Computed values

C2H4/NiAl(110) adsorption system with a bare substrate, non-dissociative adsorption, θ = 1.08 nm⁻² | vdW-DF2 (remark: the same calculation in r2SCAN+rVV10 missed its lab check) | electronic adsorption energy ΔE_ads, exothermic negative: -0.18 eV
octafluorocyclobutane adsorbed on Si0.5Ge0.5(100)-(2×1), with one H on each dimer atom, non-dissociative adsorption, θ = 0.82 nm⁻² | RPBE-D3//r2SCAN+rVV10 (remark: not checked against measurements; one random arrangement of the alloy) | electronic adsorption energy ΔE_ads, exothermic negative: -0.17 eV
atomic H adsorbed on GaN(0001), with NH2 on three in four of the top Ga atoms and NH3 on the rest, coverage 0.95 per nm² | RPBE-D3//r2SCAN+rVV10 (remark: not checked against measurements; a self-trapped state could be lower; the gap nearly closes, so it's sensitive to the cell and method; the slab has an unscreened polarization field) | electronic adsorption energy ΔE_ads, exothermic negative: -1.29 eV | energy of adsorption from half an isolated H2 molecule: 1.00 eV
pyridine adsorbed on bare monoclinic HfO2(001), coverage 0.95 per nm², intact | r2SCAN+rVV10 (remark: the surface is metastable, as it has a lower form; a bond of the surface opens) | electronic adsorption energy ΔE_ads, exothermic negative: -2.17 eV
HBr on a-SiO2 with 2.1 OSiMe3 and 2.1 OH per nm², non-dissociative adsorption, θ = 0.69 nm⁻² | ωB97M-V//r2SCAN+rVV10 (remark: not checked against measurements; one small patch, and a learned potential made the glass; the surface is metastable, as it has a lower form) | electronic adsorption energy ΔE_ads, exothermic negative: -0.36 eV
Cr(CO)6 precursor or reactant on a fluorinated α-Al2O3(0001) surface with 15.3 bridging fluorine atoms per nm², non-dissociative adsorption, θ = 0.73 nm⁻² | ωB97M-V//r2SCAN+rVV10 (remark: not checked against measurements) | electronic adsorption energy ΔE_ads, exothermic negative: -0.39 eV
(2,4-dimethylpentadienyl)(ethylcyclopentadienyl)ruthenium adsorbed on hydroxylated monoclinic ZrO2(-111), with 4.5 bridging OH per nm², non-dissociative adsorption, θ = 0.75 nm⁻² | RPBE-D3//r2SCAN+rVV10 (remark: not checked against measurements) | electronic adsorption energy ΔE_ads, exothermic negative: -1.04 eV
SiBr4 adsorbed on silicon (100)-(2×1) terminated with one Cl per dimer atom, non-dissociative adsorption, θ = 0.85 nm⁻² | HSE06-D3//r2SCAN+rVV10 (remark: not checked against measurements) | electronic adsorption energy ΔE_ads, exothermic negative: -0.46 eV
WCl5(ads) on Si-terminated WSi2(112), tetragonal phase | r2SCAN+rVV10//rev-vdW-DF2 (remark: the same calculation in rev-vdW-DF2 missed its lab check) | adsorbate binding energy (negative = attractive): -3.20 eV | energy of formation from W(s), HCl(g) and H2(g): -3.95 eV
SiF2 adsorbate on a Ni/Si-terminated NiSi(010) slab (bulk axes b < a < c) | optB88-vdW//rev-vdW-DF2 (remark: the same calculation in rev-vdW-DF2 missed its lab check; some starts fell apart, so it may be short-lived) | adsorbate binding energy (negative = attractive): -2.15 eV | energy of formation from HF(g), SiH4(g) and H2(g): -3.34 eV
HCHO adsorbed on Si-terminated C54-TiSi2(111) | optB88-vdW//rev-vdW-DF2 (remark: the same calculation in rev-vdW-DF2 missed its lab check) | adsorbate binding energy (negative = attractive): -1.53 eV | energy of formation from CH4(g), H2O(g) and H2(g): 0.73 eV
atomic Cl adsorbed on 4H-SiC(0001), with one H on each top Si atom, coverage 1.02 per nm² | RPBE-D3//r2SCAN+rVV10 (remark: not checked against measurements; at best metastable, as a reacted form is lower in r2SCAN+rVV10; a bond of the surface opens) | electronic adsorption energy ΔE_ads, exothermic negative: -0.01 eV | energy of adsorption from half an isolated Cl2 molecule: 1.28 eV